Simulation summary

crystal, space group, system, method, remark, result
fluorinated (110) face of rutile-phase SnO2 carrying 9.3 fluorine atoms per square nanometer, -, "reaction Sn(C2H5)* + F* + C2H6(g) → Sn(C2H5)2* + HF(g) at a top Sn atom (originally bonded to 5 O and 1 F), 1.29 nm² supercell", rev-vdW-DF2//r²SCAN+rVV10, not checked against measurements; a state may be metastable; sensitive to the slab's thickness, reaction energy ΔE for taking up the ligand 2.77 eV
a-GaZnO (Ga:Zn = 1:2), -, "Zn atom (bonded to 4 O; 3.86 Å from the defect) at an O vacancy holding one H (charge +1; as H on metal; the missing O was bonded to 4 Zn; nearest metals Zn at 1.7 Å, Zn at 2.0 Å, Zn at 2.2 Å, Zn at 2.7 Å and Zn at 3.2 Å)", r²SCAN, such values missed their lab check; a learned potential made the glass, C_Q (e²qQ/h) of ⁶⁷Zn 32.3 MHz; EFG asymmetry parameter η 0.77
amorphous 2:3:1 indium-gallium-zinc oxide, -, "In atom (neighbours O at 2.07, 2.09, 2.09, 2.16 and 2.59 Å; nearest metal Ga at 3.04 Å; 1.97 Å from the defect) at an O vacancy (charge +1; the missing O was bonded to 1 In and 2 Ga; nearest metals Ga at 1.8 Å, In at 2.0 Å, Ga at 2.2 Å, Zn at 3.0 Å and In at 3.2 Å)", r²SCAN, not checked against measurements; a learned potential made the glass; this method's Ga and In couplings were 30 to 70% too small in two measured radicals; the isotropic part lacks core polarization; this form is never the stable one in HSE06, ¹¹⁵In Fermi contact hyperfine coupling 773 MHz; A_min(¹¹⁵In) (hyperfine principal value of smallest magnitude) 726 MHz; principal ¹¹⁵In hyperfine coupling constant of intermediate magnitude 735 MHz; strongest principal hyperfine coupling to the indium-115 nucleus 860 MHz
gas-phase ligand exchange between RuH3(O)F and SiH4 to form RuH4(O) and SiH3F, -, -, ωB97M-V//ωB97X-D3(BJ), "not checked against measurements; a species has a lower, rearranged form", "enthalpy change from reactants to products at 298 K -143.9 kJ/mol; ΔG_rxn (100 °C, 1 bar) -143.9 kJ/mol; ΔG_rxn (200 °C, 1 bar) -143.8 kJ/mol; ΔG_rxn (300 °C, 1 bar) -143.7 kJ/mol; ΔG_rxn (400 °C, 1 bar) -143.6 kJ/mol"
Nb-for-W substitution in amorphous W4N, -, site-averaged, r²SCAN, a learned potential made the glass, QTAIM charge of Nb 0.93 e; V_Bader(Nb) 13.8 Å3; magnetic moment on Nb 0 μB; nearest-neighbor distance of Nb 2.40 Å
zinc-blende AlAs, -, "Ge_As defect, charge state +1, 2 unpaired electrons, free-carrier scattering neglected, defect concentration 1 × 10²⁰ cm⁻³", r²SCAN + T-matrix and Boltzmann transport, "this method missed its lab check on dopants that give free carriers; the defect's scattering is probably a little low; leaves out scattering by the defect's spin or reorientation; rough, as its electronic state depends on the k-points; sensitive to a small gap between the defect's levels", mean phonon-defect scattering rate τ⁻¹ at 0.5 THz from the force-constant perturbation VK alone 0.069 ns⁻¹; mean phonon-defect scattering rate τ⁻¹ at 1 THz from the force-constant perturbation VK alone 1.4 ns⁻¹; mean phonon-defect scattering rate τ⁻¹ at 1.5 THz from the force-constant perturbation VK alone 12 ns⁻¹; mean phonon-defect scattering rate τ⁻¹ at 2 THz from the force-constant perturbation VK alone 65 ns⁻¹; mean phonon-defect scattering rate τ⁻¹ at 3 THz from the force-constant perturbation VK alone 83 ns⁻¹; mean phonon-defect scattering rate τ⁻¹ at 4 THz from the force-constant perturbation VK alone 82 ns⁻¹
Co-for-Al substitution at the CSL interface of RuAl(110) and WC-type TaN(0001) (Ta-terminated), -, "one impurity atom per 1.51 nm², near-coincidence match of 6:10 surface cells, in-plane rotation 24.7°, misfit accommodated by straining TaN 1.6% and -0.5%", GGA-PBEsol, "the same calculation in r2SCAN missed its lab check; an idealized interface, with no sites tried inside the TaN; the conductor would break within itself first", "Rice-Wang change in work of separation per solute atom, solute on the TaN fracture surface (negative if embrittling) 2.15 eV"
TaB2, "P6/mmm, no. 191", "vacancy-mediated migration of Zn, occupying the Ta lattice site, associated with a missing Ta atom", PBEsol on r²SCAN geometries, the same calculation in r2SCAN missed its lab check; an upper bound, activation energy of diffusion at a fixed vacancy concentration 5.54 eV
Ni2Si, "Pnma, no. 62", Ge_Si defect, PBEsol on r²SCAN geometries, not checked against measurements, dissolution energy of Ge with elemental bulk Ge and Si as reference states 0.84 eV
α-cristobalite SiO2(101) with 4.9 single silanols per nm², -, "etch step (*O)2SiCl2 + HCl(g) + H2O(g) → (*O)SiCl3 + *OH + H2O(g) (HCl breaking the Si-O back bond, with H2O as the proton's relay; once the site has reacted with 1 HCl), 1.63 nm² cell", HSE06-D3(BJ)//r²SCAN+rVV10 with a CCSD(T) cluster correction, not checked against measurements; a better way to the gas may need less, desorption energy of the gas-phase product 0.56 eV
H2O2 adsorbed on hydroxylated β-Ga2O3(010) with 5.8 terminal OH and 5.8 bridging OH per nm², -, associative (non-dissociative) adsorption at 0.73 nm⁻², rev-vdW-DF2//r²SCAN+rVV10, not checked against measurements, ΔE_ads (negative means binding) -1.00 eV
H-covered Si(001)-2×1, -, "band of the bend of SiH bonded to two Si and Sn (the lower in wavenumber of 2 such; one mode per cell) at the reacting site after the step H* + H* → H2(g) (at neighbouring atoms of two dimers in one row (Si-H and Sn-H)), 2.4 nm² cell", GGA-PBEsol, not checked against measurements; the product may have lower forms, out-of-plane IR intensity per cell 0.0 km/mol
HCOOH(ad) → CHOH(ad) + O(ad) on Cp/Rh(211) (Cp precoverage 1.7 × 10¹⁴ cm⁻²), -, supercell area of 1.78 nm², RPBE//rev-vdW-DF2, "the barrier may be too high, as the path starts above the reactants' lowest state; the search may have missed a lower arrangement of the layer; the clean surface's cell may differ in width", "ΔEa,app (covered − clean), with gas-phase reference states 0.52 eV"
gas-phase dissociation Zr(OMe)4(PH3)⁻ → Zr(OMe)4⁻ + PH3, -, -, ωB97M-V//ωB97X-D3(BJ), not checked against measurements; the ion is at best metastable, D(0 K) 0.16 eV
reaction HCl + Ga(OH)2(OGaCl2(H2O))(H2O) → GaCl3(H2O) + Ga(OH)3(H2O) in water, -, "1 M in pure H2O, no dissociation, no explicit solvent waters", ωB97M-V/C-PCM//B3LYP-D4, checked against only a few measurements, ΔrG(25 °C) -7.6 kJ/mol
"2L WSSe (SWSe–SeWS, AbA BcB stacking)", -, "-4% in-plane biaxial strain, sites labeled bottom to top, uppercase for anions and lowercase for cations", optB86b-vdW, not checked against measurements, "Δφ (electrostatic potential in vacuum, above minus below) -20.6 mV; wavenumber of the rigid-layer shear mode 14.1 cm-1; rigid-layer LBM frequency 26.1 cm-1; ΔEVB at K (two highest valence bands) 29 meV; average electrostatic potential at the top-layer atoms relative to the bottom-layer atoms -17.9 mV"
one-layer CuSbP2S6 sheet adopting the CuInP2S6 structure, -, "uniform polarization reversal at fixed lattice, starting with the dipole pointing up, s is the path length over all atoms", r²SCAN+rVV10, not checked against measurements, signed offset of the mobile cation above the layer's midplane at s = 0.32 Å 1.13 Å; signed offset of the mobile cation above the layer's midplane at s = 0.69 Å 0.84 Å; signed offset of the mobile cation above the layer's midplane at s = 1.06 Å 0.54 Å; signed offset of the mobile cation above the layer's midplane at s = 1.45 Å 0.34 Å; signed offset of the mobile cation above the layer's midplane at s = 1.71 Å 0.22 Å; signed offset of the mobile cation above the layer's midplane at s = 2.08 Å 0.00 Å
amorphous 2:1:2 indium-gallium-zinc oxide, -, nearest metal to an H on metal at interstitial H (charge -1), r²SCAN ΔSCF, not checked against measurements; a learned potential made the glass; some sites aren't minima in HSE06; some sites include a lasting rearrangement of the glass; most sites probably have a lower form, "In 3d binding energy shift scatter (1σ, 7 sites where the selected atom is In) 0.19 eV"
hexagonal GaN, -, "H_i-Li_Ga associate, charge +1, spin 1, about Cs symmetry, nucleus: Li with 4 N at 1.91 to 2.25 Å, 1 H at 2.01 Å and 3 Ga at 2.55 to 2.59 Å, part of the defect, 2.05 Å from the atom with the most spin", PBEsol on HSE06 geometries, -, contact hyperfine coupling to the lithium-7 nucleus -3.60 MHz; anisotropic ⁷Li hyperfine constant b (A∥ = a + 2b) 1.20 MHz; quadrupole coupling constant χ(⁷Li) 0.19 MHz; Voronoi spin population of the atom 0.039 electrons
a-InZnO (In:Zn = 1:3), -, "O atom (bonded to 1 In and 3 Zn; 3.64 Å from the defect) at interstitial H (charge +1; as a hydroxyl; nearest metals Zn at 2.4 Å, Zn at 2.4 Å, Zn at 2.5 Å, Zn at 2.5 Å and In at 3.0 Å)", HSE06 on r²SCAN geometries, "such values missed their lab check; a learned potential made the glass; includes a lasting rearrangement of the glass; the sign means little, as η is near 1", ¹⁷O C_Q 1.65 MHz
the gas-phase reaction Hf(MeCp)2(CH3)2 + Si(OH)2(OSiH3)2 → Hf(OSi(OH)(OSiH3)2)(MeCp)2(CH3) + CH4, -, second reactant: a molecular model of a geminal silanol; surface modeled: silica, ωB97X-D3(BJ), -, length of the reacting H–O bond in the second reactant 0.96 Å; Mayer bond order of the reacting H-O bond in the second reactant 0.93
baddeleyite-type HfO2, -, "W_i defect, charge 0, atom: O with 3 Hf at 2.13 to 2.17 Å and 1 W at 2.17 Å, 2.2 Å from the defect", r²SCAN, the ground state's spin is unsure, net Bader charge on O in the ground state -1.29 e; change in O Bader charge relative to the perfect crystal 0.00 e
"4H-SiC(0001) (H-covered, one H atop each uppermost Si)", -, "recoil ejection of C from the surface, outward normal impulse on the carbon atom, bound to the surface via 4 silicon neighbors and recessed 2.10 Å from the highest atom, 0.98 nm² simulation cell at 0 K", PBEsol on r²SCAN geometries, not checked against measurements, unrelaxed removal energy of neutral C (all atoms fixed) 13.35 eV
"elementary step CH3CH2CH2CH2* → CH3CH2CH2CH* + H* on the Si-terminated ZrSi2(021) surface, axes c < a < b", -, -, rev-vdW-DF2, this method missed its lab check, reaction barrier measured from the adsorbed reactant 1.05 eV